Computed values

At the DFT (r2SCAN) level, an O atom (bonded to 2 In and 1 Ga; 3.48 Å from the defect) at interstitial H (charge -1; as H on metal; nearest metals Ga at 1.5 Å, Zn at 2.3 Å, Ga at 2.5 Å, Ga at 2.9 Å and Zn at 3.0 Å) in InGaZnO4 in the amorphous state (remark: not checked against measurements; a learned potential made the glass; the structure isn't a minimum in HSE06; usually not the lowest form at this charge; without the cell's charged background, about 0.2 eV higher per unit of positive charge; with the core hole its sign may differ) shows an initial-state O 1s binding-energy shift (relative to its element's mean in the defect-free film) of 0.15 eV and an initial-state O 1s binding-energy shift (relative to the same atom without the defect) of -0.05 eV.
At the DFT (r2SCAN) level, an O atom (bonded to 1 In and 2 Ga; 2.85 Å from the defect) at an O vacancy (charge 0; the missing O was bonded to 1 In, 1 Ga and 1 Zn; nearest metals Ga at 1.4 Å, In at 1.8 Å, Zn at 2.0 Å, In at 3.6 Å and In at 3.8 Å) in amorphous oxide with a metal composition of In:Ga:Zn = 2:1:1 (remark: not checked against measurements; a learned potential made the glass; with the core hole its sign may differ) shows an initial-state O 1s binding-energy shift (relative to its element's mean in the defect-free film) of 0.15 eV and an initial-state O 1s binding-energy shift (relative to the same atom without the defect) of -0.15 eV.
According to DFT (r2SCAN), an O atom (bonded to 3 In; 3.24 Å from the defect) at interstitial H (charge -1; as H on metal; nearest metals Zn at 1.8 Å, In at 2.0 Å, In at 2.1 Å, Zn at 3.2 Å and In at 3.3 Å) in amorphous oxide with a metal composition of In:Ga:Zn = 10:1:1 (remark: not checked against measurements; a learned potential made the glass; usually not the lowest form at this charge; without the cell's charged background, about 0.2 eV higher per unit of positive charge; with the core hole its sign may differ) has an initial-state O 1s binding-energy shift (relative to its element's mean in the defect-free film) of -0.43 eV and an initial-state O 1s binding-energy shift (relative to the same atom without the defect) of -0.02 eV.
According to DFT (r2SCAN), an O atom (bonded to 2 Ga and 1 Zn; 2.57 Å from the defect) at an O vacancy (charge 0; the missing O was bonded to 3 Ga; nearest metals Ga at 1.4 Å, Ga at 1.7 Å, Ga at 2.1 Å, Ga at 3.5 Å and Ga at 3.5 Å) in amorphous In-Ga-Zn oxide (In:Ga:Zn = 1:3:2) (remark: not checked against measurements; a learned potential made the glass; with the core hole its sign may differ) has an initial-state O 1s binding-energy shift (relative to its element's mean in the defect-free film) of 0.60 eV and an initial-state O 1s binding-energy shift (relative to the same atom without the defect) of 0.24 eV.
According to DFT (r2SCAN), an O atom (bonded to 2 In and 1 Ga; 2.77 Å from the defect) at interstitial H (charge +1; as a hydroxyl; nearest metals Ga at 2.3 Å, In at 2.5 Å, In at 2.5 Å, Ga at 2.7 Å and Ga at 2.9 Å) in amorphous In-Ga oxide (In:Ga = 1:2) (remark: not checked against measurements; a learned potential made the glass; without the cell's charged background, about 0.2 eV higher per unit of positive charge; with the core hole its sign may differ) has an initial-state O 1s binding-energy shift (relative to its element's mean in the defect-free film) of -0.40 eV and an initial-state O 1s binding-energy shift (relative to the same atom without the defect) of 0.17 eV.
At the DFT (r2SCAN) level, an O atom (neighbours Ga at 1.81 Å (which has 4 O), Zn at 1.94 Å (4 O), Ga at 1.98 Å (4 O); 2.94 Å from the defect) at an O vacancy (charge 0; the missing O was bonded to 1 In, 1 Ga and 2 Zn; nearest metals Ga at 1.6 Å, Zn at 1.7 Å, In at 2.4 Å, Zn at 2.6 Å and Zn at 3.3 Å) in amorphous oxide with a metal composition of In:Ga:Zn = 1:1:4 (remark: not checked against measurements; a learned potential made the glass; with the core hole its sign may differ) shows an initial-state O 1s binding-energy shift (relative to its element's mean in the defect-free film) of -0.35 eV and an initial-state O 1s binding-energy shift (relative to the same atom without the defect) of -0.35 eV.